First-principles data

| compound | space group | case | method | remark | result |
|---|---|---|---|---|---|
| ordered In₀.₂₅Al₀.₇₅As | P4̄3m, No. 215 | In-site Sn (Sn_{In}), alloy with ordered site occupancies | r²SCAN | - | unpaired electrons (charge +1) 0.0; unpaired electrons (charge 0) 1; local moment on the Sn atom (charge 0, in its PAW sphere) 0.13 μB |
| BN | F-43m | Li on B's site | r²SCAN | the spin is unsure | unpaired electrons (charge +1) 3; unpaired electrons (charge 0) 2; unpaired electrons (charge -1) 1; unpaired electrons (charge -2) 0.0; local moment on the Li atom (charge +1, in its PAW sphere) 0.14 μB; local moment on the Li atom (charge 0, in its PAW sphere) 0.09 μB |